Calculated properties

otherwise H-passivated Si(110) surface, reaction GeH3* → GeH* + H2(g) (elimination from an adsorbed fragment; the group's H leaves with one of its own H atoms) at two bonded surface atoms (Ge-GeH3 and Ge-H), 1.25 nm² surface cell / ωB97M-V//r²SCAN+rVV10 with a CCSD(T) cluster correction (remark: not checked against measurements; the surface rearranged as it relaxed) / reaction energy to the separated products 1.58 eV / ΔE_r to the adsorbed product state, prior to desorption 1.47 eV / E_des (product) 0.11 eV
F segregated at the Σ9 (114)[1-10] symmetric tilt grain boundary in fcc Rh, on a Rh site at a distance of 1.1 Å from the grain boundary plane, 1 solute atom per 1.23 nm² of boundary / r2SCAN (remark: this method missed its lab check) / solute binding energy relative to a substitutional site in bulk Rh, negative if bound -0.67 eV
cubic diamond (carbon), N_C-H_i, charge +1, spin 1/2, about C3v symmetry, nucleus: C with 4 C at 1.48 to 1.55 Å, 1.48 Å from the atom with the most spin, mean of 3 alike / DD-PBE0 on HSE06 geometries / ¹³C Fermi contact term a -17.2 MHz / dipolar part of the ¹³C hyperfine interaction, (A∥ − A_iso)/2 2.20 MHz / local spin population from Voronoi analysis 0.005 electrons
surface reaction SiH4(ads) + F(ads) → SiH3(ads) + HF(ads) on Mo(110) bearing 7.1 preadsorbed F per nm², surface cell area 1.12 nm² / rev-vdW-DF2 (remark: this method missed its lab check on clean surfaces' barriers; the layer rearranges into a higher form than its reference, and a lower one may exist; an adsorbed state may be short-lived; it may split as it lands; only an estimate, as no saddle converged) / reaction barrier referenced to the separately adsorbed reactants 1.40 eV
InGaZnO4 [P2/m], vacancy of Ga next to a vacancy of O, Ga and Zn ordered in rows, charge 0, spin 1/2, on the O site with 2 Ga and 2 Zn at a mean 1.99 Å, about C1 symmetry, nucleus: O with 1 Ga at 1.88 Å and 1 Zn at 1.99 Å, with the most spin / HSE06 / ¹⁷O isotropic hyperfine coupling constant -46.6 MHz / electron–nuclear dipolar coupling constant T for ¹⁷O (A∥ = A_iso + 2T) -124 MHz / C_Q(¹⁷O) -13.5 MHz / nuclear quadrupole coupling asymmetry η 0.45 / local spin population from Voronoi analysis 0.823 electrons / s-projected spin magnetization within the atom's PAW sphere 0.012 electrons
orthorhombic antipolar HfO2 (space group No. 61, Pbca) containing silicon on 6.25% of its cation sites, film constrained in plane to the (111) net of the polar phase, biaxially strained by +3%, own lowest-energy orientation, alloy modeled by one Hf30Si2O64 SQS / r2SCAN (remark: not checked against measurements) / pseudocubic lattice parameter, shortest axis 5.077 angstrom / intermediate pseudocubic lattice constant 5.111 angstrom / longest cell edge in the pseudocubic setting 5.271 angstrom
silicon (001) (clean, 2x1 reconstruction), band of the antisymmetric C-H stretch of CH3 bonded to Si (2 modes per cell) at the reacting site after the step SiH3CH3(g) → SiH2CH3* + H* (at the two atoms of one dimer (bare Si and bare Si)), cell area 2.4 nm² / r²SCAN+rVV10 (remark: the product may have lower forms) / harmonic vibrational frequency of the band's lowest mode 3102 1/cm / ω_harm (highest mode of the band) 3111 1/cm
a shorted capacitor of wurtzite Al0.67Sc0.33N (0001) between Pt(111) electrodes, 8 cation planes thick, ordered alloy with zigzag chains of the rarer cation, at +1% biaxial strain, fcc Pt strained to fit the film, abrupt single-domain model, planes counted from the interface that the polarization points away from / r²SCAN+rVV10 (remark: not checked against measurements) / average atoms-in-molecules (AIM) charge per cation in cation layer 7 2.23 e / average atoms-in-molecules (AIM) charge per cation in cation layer 8 2.19 e
P42/nmc-phase HfO2 whose cation sites are 6.25% Al and whose O sites are 1.56% vacant, the vacancies compensating the dopant, film constrained in plane to the (111) net of the polar phase, biaxially strained by +1%, own lowest-energy orientation, alloy modeled by one Hf30Al2O63 SQS / HSE06 on r²SCAN+rVV10 geometries (remark: not checked against measurements; the tetragonal cell is distorted, and is tetragonal only on average) / theoretical bandgap (counting any defect levels) 5.94 eV
Cl scission step SiClOC(CH3)(CHC(CH3)(O))* → SiOC(CH3)(CHC(CH3)(O))* + Cl* on the Si termination of CoSi2(111) / harmonic transition-state theory on RPBE//rev-vdW-DF2 / log10 of the rate constant of the forward reaction in s⁻¹ at 200 °C 0.5 / log10 of the rate constant of the forward reaction in s⁻¹ at 300 °C 2.6 / log10 of the rate constant of the forward reaction in s⁻¹ at 400 °C 4.1 / lg(k_rev/s⁻¹) at 300 °C, site-normalised, unit coverages 0.1
gas-phase ligand exchange Pt(CH3)3Cp + SiH2Cl2 → Pt(CH3)2CpCl + SiH2ClCH3 / transition-state theory with Eckart tunneling on ωB97M-V//ωB97X-D3(BJ) (remark: not checked against measurements; part of the path wasn't followed, so the barrier may be higher) / common logarithm of the high-pressure limiting rate coefficient in cm³ molecule⁻¹ s⁻¹ at 100 °C -40.0 / common logarithm of the high-pressure limiting rate coefficient in cm³ molecule⁻¹ s⁻¹ at 200 °C -35.0 / common logarithm of the high-pressure limiting rate coefficient in cm³ molecule⁻¹ s⁻¹ at 300 °C -31.6 / common logarithm of the high-pressure limiting rate coefficient in cm³ molecule⁻¹ s⁻¹ at 400 °C -29.3
polar orthorhombic (Pca21) Hf0.5Zr0.5O2 with Be on 3.12% of the cation sites and compensating vacancies on 1.56% of the O sites, (111) film at -2% biaxial strain, one quasi-random Zr16Hf15BeO63 cell, single domain, axis 1 the long one and 3 along the polarization as counted from fluorite / r²SCAN+rVV10 (remark: not checked against measurements) / effective thin-film piezoelectric coefficient d33,f (substrate-clamped, along the surface normal) -3.15 pm/V
the reaction H2* → 2 H* on Al-terminated RuAl(100) precovered with 1.9 tmm per nm², 1.07 nm² cell, tmm: trimethylenemethane / harmonic transition-state theory on optB88-vdW//rev-vdW-DF2 (remark: the same calculation in rev-vdW-DF2 missed its lab check on clean surfaces' barriers) / log10 of the rate constant of the forward reaction in s⁻¹ at 200 °C 1.6 / log10 of the rate constant of the forward reaction in s⁻¹ at 300 °C 3.1 / log10 of the rate constant of the forward reaction in s⁻¹ at 400 °C 4.0 / lg(k_rev/s⁻¹) at 300 °C, site-normalised, unit coverages 2.2 / log10 of the unblocked reaction probability per gas-surface encounter at 300 °C (no blocking by the layer) -8.5
gas-phase dissociative electron attachment e⁻ + GeCl3(dmp) → GeCl3⁻ + dmp, dmp: 3-dimethylaminopropyl / B2GP-PLYP-D3(BJ)//ωB97X-D3(BJ) (remark: not checked against measurements) / thermochemical reaction threshold ΔE(0 K) -0.35 eV
the reaction CH3N(C)CH2* → CH3NC* + CH2* on Al/Co-terminated CoAl(110) / optB88-vdW//rev-vdW-DF2 (remark: not checked against measurements) / ΔE_r (each adsorbed species calculated separately) -0.22 eV
monoclinic hafnium(IV) oxide [P21/c], Mo_i center, charge -3, spin 1/2, about C1 symmetry, nucleus: O with 3 Hf at 2.01 to 2.14 Å, 3.1 Å from the atom with the most spin / r²SCAN on HSE06 geometries (remark: this charge is never the stable one) / C_Q(¹⁷O) 0.93 MHz / local spin population from Voronoi analysis 0.054 electrons
amorphous SiO2 with a surface OH density of 4.1 nm⁻², C atom (in a molecule with no bond to the surface; bonded to 3 C and Ru; one of 3 alike) of intact adsorbed (2,4-dimethylpentadienyl)(ethylcyclopentadienyl)ruthenium, adsorbate coverage of 0.69 per nm² / r²SCAN on r²SCAN+rVV10 geometries (remark: one small patch, and a learned potential made the glass; the surface is metastable, as it has a lower form) / Bader charge on C in the ground state -0.09 e / Bader charge on core-ionised C, counting the hole's positive charge -1.19 e / ΔN_Bader of the adsorbate (core-hole state minus ground state, overestimates charge transfer) 0.06 / initial-state ΔBE(C 1s) range across like atoms (max − min) 0.31 eV
the reaction IrF* → Ir* + F* on Ir(111) precovered with 2.9 I per nm², 1.03 nm² cell / r²SCAN+rVV10//rev-vdW-DF2 (remark: the same calculation in rev-vdW-DF2 missed its lab check on clean surfaces' barriers) / activation barrier relative to the adsorbed reactant 1.36 eV / reverse activation energy relative to the separately adsorbed products 0.42 eV / TS energy shift, covered minus clean surface, gas-referenced 0.00 eV
hydroxylated monoclinic ZrO2(-111) facet bearing 4.5 bridging OH groups per square nanometer, reaction AcOH → OAc* + H* (by O-H scission; AcOH = acetic acid), 10 Pa gas pressure, 1.33 nm² cell / transition-state theory on optB88-vdW//r²SCAN+rVV10 (remark: r2SCAN+rVV10 missed its lab check on sticking probabilities; includes a rearrangement of the surface; no saddle was found; the product can fall back, so it assumes a further step that takes 1 s; with estimated vibrations) / log10 of the site-normalized net reaction rate in s⁻¹ at 150 °C, with competing channels neglected 2.4 / log10 of the site-normalized net reaction rate in s⁻¹ at 250 °C, with competing channels neglected -0.5 / log10 of the site-normalized net reaction rate in s⁻¹ at 350 °C, with competing channels neglected -2.4 / log10 of the site-normalized net reaction rate in s⁻¹ at 450 °C, with competing channels neglected -3.8
alpha-aluminum(III) oxide, Ca_Al-H_i, charge +2, C1 symmetry, local vibrational mode: the highest of 2, mainly a stretch of O-H / r2SCAN (remark: rough, as the stretch pulls hard on its neighbours) / ω_harm 3315 1/cm / ω_harm (defect H → D) 2411 1/cm / harmonic vibrational frequency with ¹⁸O substituted for ¹⁶O at an O site 0.99 Å from the defect H atom 3305 1/cm
ilmenite phase of CdSnO3, stress σ = 0 / HSE06 on r²SCAN+rVV10 geometries (remark: not checked against measurements; the ilmenite-type cell's phonons weren't tested) / total energy referenced to the perovskite polymorph -110.3 meV per formula unit
bond scission of adsorbed CH3 that gives CH2* and H* on tungsten (110) / rev-vdW-DF2 / length of the breaking C-H bond in the transition state 1.69 angstrom / absolute value of the transition-state imaginary frequency, frozen slab 844 1/cm / net charge on the adsorbate at the saddle point (Bader partitioning) -0.81 e / ZPE correction to E_a,fwd -0.15 eV
bare Ru(0001) surface, reaction HfCp(OMe)3 → Hf(C5H5)(OMe)2* + OMe* (HfCp(OMe)3 = (cyclopentadienyl)trimethoxohafnium) at a full inhibitor layer of (dimethylamino)trimethylsilane (bound by SiMe3(NMe2) → SiC5H14N* + ½ H2; 1.9 per nm²), 10 Pa gas pressure, 1.57 nm² cell / transition-state theory on optB88-vdW//r²SCAN+rVV10 (remark: not checked against measurements; from a constrained structure, not a true saddle; the inhibitors move aside, over an unknown barrier; the product can fall back, so it assumes a further step that takes 1 s; with estimated vibrations) / log10 of the site-normalized net reaction rate in s⁻¹ at 150 °C, with competing channels neglected -14.9 / log10 of the site-normalized net reaction rate in s⁻¹ at 250 °C, with competing channels neglected -15.8 / log10 of the site-normalized net reaction rate in s⁻¹ at 350 °C, with competing channels neglected -16.4
isolated TiO2(001) slab of 6 cation layers cleaved from bulk anatase (I41/amd), 2 by 2 cell, each surface having taken up 6 HF for every 57 Å² / r²SCAN+rVV10 (remark: not checked against measurements) / mean effective coordination number CN_eff for cation plane 1 from the top surface and its counterpart from the bottom surface 5.8 / mean effective coordination number CN_eff for cation plane 2 from the top surface and its counterpart from the bottom surface 5.9 / mean effective coordination number CN_eff for cation plane 3 from the top surface and its counterpart from the bottom surface 6.0
wurtzite AlN with In on 16.7% of the cation sites, with the dopants filling adjacent basal planes in turn, stress-free, Al40In8N48 cell, single domain / r2SCAN (remark: the same calculation in r2SCAN+rVV10 missed its lab check) / d33 piezoelectric coefficient 4.6 pm/V / d31 piezoelectric coefficient -2.1 pm/V / d15 piezoelectric coefficient -3.7 pm/V / film piezoelectric modulus d33,f under substrate clamping, along c 3.40 pm/V
molybdenum interstitial in methylated silica glass (SiCOH) with two methyls per three silicon atoms, charge state +2, E_F at midgap, averaged over the lowest-energy site of each cell / r²SCAN+rVV10 on r²SCAN geometries (remark: not checked against measurements; the glass is a bond-switching model) / E_sol vs. bulk Mo 5.58 eV / solution energy relative to an isolated Mo atom -0.40 eV
gas-phase dissociative electron attachment e⁻ + SrCp2 → SrCp⁻ + Cp / ωB97M-V//ωB97X-D3(BJ) (remark: not checked against measurements) / thermochemical reaction threshold ΔE(0 K) 3.10 eV
antipolar orthorhombic (Pbca) Hf0.5Zr0.5O2, clamped to the polar phase's (111) plane at +2% biaxial strain, in its own lowest orientation, one quasi-random Hf16Zr16O64 cell / r2SCAN (remark: not checked against measurements) / energy relative to the polar o-phase (Pca2_1) film -0.8 meV per formula unit
hexagonal Zn5Y [P6/mmm], geometry optimized at the r²SCAN level / r²SCAN + Boltzmann transport with a constant mean free path (remark: this method missed its lab check) / ordinary Hall effect (OHE) coefficient in a weak a-axis magnetic field at 295 K (negative for electrons) 1.94 ×10⁻¹⁰ m³/C / ordinary Hall coefficient R_0 in the low-field limit (T = 295 K, H ∥ c, negative for electrons) 2.28 ×10⁻¹⁰ m³/C / directional mean of the ordinary Hall coefficient for ω_cτ ≪ 1 at 295 K (R_H < 0 for electrons) 2.05 ×10⁻¹⁰ m³/C
intact Ge–Ge bond close to the GeO2/Ge(001) interface, 1.1 Å into the Ge from interface 1, total charge 0, reaction: Ge-Ge + HF → Ge-F + H-Ge / r2SCAN (remark: one path at one site in one model; more than one step, with one saddle converged; only H's modes are counted; not checked against measurements) / change in forward barrier height due to zero-point energy, for hydrogen -0.157 eV / zero-point energy contribution to the forward reaction barrier for deuterium -0.111 eV / ΔE_ZPE,rev (H) -0.070 eV / ΔE_ZPE,rev (D) -0.050 eV / ΔZPE of reaction for H -0.087 eV / reaction ZPE change, products minus reactants, with D -0.061 eV
gaseous MoCpF, name: (cyclopentadienyl)fluoromolybdenum / B2GP-PLYP-D3(BJ)//ωB97X-D3(BJ) (remark: the singlet is spin-contaminated, so the true gap is probably about twice this) / ΔE(triplet → singlet) excluding zero-point energy 0.20 eV
intermediate in the aqueous cleavage of the Si-F bond of Si(OH)2F-F by water (helped by HF), 3 further explicit waters, etchant at 1 mol/L, associative path; at this point: adduct / ωB97M-V/SMD//B3LYP-D4 / Wiberg bond index (WBI) for the Si-F bond to the departing group 0.53 / IAO charge on the central Si atom 1.99 e / intrinsic atomic orbital (IAO) charge of the departing fluorine -0.64 e